Simulation summary

At the r2SCAN-D4/SMD//B3LYP-D4 with no outer waters level, [Ga(H2O)6]^3+ + C7H4O3^2- = [Ga(C7H4O3)(H2O)4]^+ + 2 H2O (aqueous) (ligand, in any protonation state: salicylate) (remark: the same calculation in ωB97M-V/SMD missed its lab check; the method's mean absolute error on like measurements is 10.1 log units) shows a log stability constant (log₁₀ K) at 25 °C of 34.5.
According to ωB97M-V/C-PCM//B3LYP-D4 with no outer waters, the aqueous equilibrium [Ce(C2H5NO2)(OH)(H2O)5]³⁺ + C2H4NO2⁻ ⇌ [Ce(C2H5NO2)2(OH)2(H2O)4]²⁺ (ligand, in any protonation state: glycinate) (remark: the same calculation in ωB97M-V/SMD missed its lab check) has a log stability constant (log₁₀ K) at 25 °C of 23.2.
According to ωB97M-V/C-PCM//B3LYP-D4 with no outer waters, the complex formation step Au(CH2N5)(H2O) + CH2N5⁻ ⇄ Au(CH2N5)2⁻ + H2O in aqueous medium (ligand, in any protonation state: 5-aminotetrazolate) (remark: the same calculation in ωB97M-V/SMD missed its lab check) has a log stability constant (log₁₀ K) at 25 °C of 13.7.
According to DLPNO-CCSD(T)/CBS//B3LYP-D4 plus ωB97M-V/SMD solvation with no outer waters, [Rh(H2O)6]^3+ + C3H2O4^2- = [Rh(C3H2O4)(H2O)4]^+ + 2 H2O (aqueous) (ligand, in any protonation state: malonate) (remark: the same calculation in ωB97M-V/SMD missed its lab check; the method's mean absolute error on like measurements is 9.5 log units) has a log stability constant (log₁₀ K) at 25 °C of 32.9.
At the PBE0-D3(BJ)/SMD//B3LYP-D4 with 12 explicit outer waters level, the aqueous equilibrium [Pd(CH3N5)(OH)(H2O)2]⁺ + CH2N5⁻ ⇌ [Pd(CH2N5)(CH3N5)(OH)(H2O)] + H2O (ligand, in any protonation state: 5-aminotetrazolate) (remark: the same calculation in ωB97M-V/SMD missed its lab check; the method's mean absolute error on like measurements is 3.3 log units) shows a log stability constant (log₁₀ K) at 25 °C of 8.3.
According to LC-ωPBE-D3(BJ)/SMD//B3LYP-D4 with no outer waters, [Mn(H2O)6]^3+ + C4H4O6^2- = [Mn(C4H4O6)(H2O)4]^+ + 2 H2O (aqueous) (ligand, in any protonation state: L-tartrate) (remark: the same calculation in ωB97M-V/SMD missed its lab check; the method's mean absolute error on like measurements is 10.4 log units) has a log stability constant (log₁₀ K) at 25 °C of 30.2.
According to LC-ωPBE-D3(BJ)/SMD//B3LYP-D4 with no outer waters, the reaction [La(H2O)9]³⁺ + SO4²⁻ ⇌ [La(SO4)(H2O)8]⁺ + H2O in aqueous solution (ligand, in any protonation state: sulfate) (remark: the same calculation in ωB97M-V/SMD missed its lab check; the method's mean absolute error on like measurements is 10.4 log units) has a log stability constant (log₁₀ K) at 25 °C of 7.8.
According to PBE0-D3(BJ)/SMD//B3LYP-D4 with no outer waters, the formation of [Cd(C2O4)2(H2O)2]²⁻ from [Cd(C2O4)(H2O)4] and C2O4²⁻ with release of 2 H2O in aqueous solution (ligand, in any protonation state: oxalate) (remark: the same calculation in ωB97M-V/SMD missed its lab check; the method's mean absolute error on like measurements is 10.0 log units) has a log stability constant (log₁₀ K) at 25 °C of 8.9.
According to PBE0-D3(BJ)/SMD//B3LYP-D4 with no outer waters, the aqueous equilibrium [Ce(C6H4O2)2(H2O)4]⁻ + C6H4O2²⁻ ⇌ [Ce(C6H4O2)2(C6H5O2)(OH)]³⁻ + 3 H2O (ligand, in any protonation state: catecholate) (remark: the same calculation in ωB97M-V/SMD missed its lab check; the method's mean absolute error on like measurements is 10.0 log units) has a log stability constant (log₁₀ K) at 25 °C of 12.9.
According to ωB97M-V/SMD//B3LYP-D4 with 12 explicit outer waters, the aqueous equilibrium [Ce(H2O)9]⁴⁺ + C2H4O7P2⁴⁻ ⇌ [Ce(C2H5O7P2)(OH)(H2O)4] + 4 H2O (ligand, in any protonation state: 1-hydroxyethane-1,1-diphosphonate) (remark: this method missed its lab check; the method's mean absolute error on like measurements is 2.5 log units) has a log stability constant (log₁₀ K) at 25 °C of 29.3 and a standard Gibbs energy of reaction (ΔrG°) at 25 °C of -167.2 kJ mol⁻¹.
At the r2SCAN-D4/SMD//B3LYP-D4 with no outer waters level, the complex-formation step [Cd(H3SiO4)(H2O)5]⁺ + H3SiO4⁻ → [Cd(H3SiO4)2(H2O)4] + H2O in aqueous medium (ligand, in any protonation state: silicate) (remark: the same calculation in ωB97M-V/SMD missed its lab check; the method's mean absolute error on like measurements is 10.1 log units) shows a log stability constant (log₁₀ K) at 25 °C of 8.9.
According to ωB97M-V/C-PCM//B3LYP-D4 with no outer waters, [Ba(H2O)9]²⁺ + HO2⁻ = [Ba(HO2)(H2O)8]⁺ + H2O (aqueous) (ligand, in any protonation state: peroxide) (remark: the same calculation in ωB97M-V/SMD missed its lab check) has a log stability constant (log₁₀ K) at 25 °C of 9.7.
At the r2SCAN-D4/SMD//B3LYP-D4 with no outer waters level, the aqueous equilibrium [Ag(NO3)(H2O)3] + NO3⁻ ⇌ [Ag(NO3)2(H2O)2]⁻ + H2O (ligand, in any protonation state: nitrate) (remark: the same calculation in ωB97M-V/SMD missed its lab check; the method's mean absolute error on like measurements is 10.1 log units) shows a log stability constant (log₁₀ K) at 25 °C of -0.1.
According to PBE0-D3(BJ)/SMD//B3LYP-D4 with 12 explicit outer waters, the aqueous complexation of [Sn(C2H9N2)(OH)(H2O)2]²⁺ by C2H8N2 yielding [Sn(C2H8N2)(C2H9N2)(OH)]²⁺ + 2 H2O (ligand, in any protonation state: ethylenediamine) (remark: the same calculation in ωB97M-V/SMD missed its lab check; the method's mean absolute error on like measurements is 3.3 log units; a structure keeps a stray imaginary mode) has a log stability constant (log₁₀ K) at 25 °C of 7.3.
According to ωB97M-V/SMD//B3LYP-D4 with 12 explicit outer waters, the aqueous equilibrium [Ce(H2O)8]³⁺ + C8H4O4²⁻ ⇌ [Ce(C8H4O4)(H2O)8]⁺ (ligand, in any protonation state: phthalate) (remark: this method missed its lab check; the method's mean absolute error on like measurements is 2.5 log units) has a log stability constant (log₁₀ K) at 25 °C of 7.5 and a standard Gibbs energy of reaction (ΔrG°) at 25 °C of -43.0 kJ mol⁻¹.
According to r2SCAN-D4/SMD//B3LYP-D4 with 12 explicit outer waters, the binding equilibrium C6H6NO6³⁻ + [Cu(H2O)6]²⁺ ⇄ [Cu(C6H6NO6)(H2O)2]⁻ + 4 H2O (aqueous) (ligand, in any protonation state: nitrilotriacetate) (remark: the same calculation in ωB97M-V/SMD missed its lab check; the method's mean absolute error on like measurements is 2.9 log units) has a log stability constant (log₁₀ K) at 25 °C of 23.7.